Calculated properties

* Cu3AgCl4 in I-42m, -1.6% biaxial strain in the (001) plane: LDA average volume per atom 19.3 Å³/atom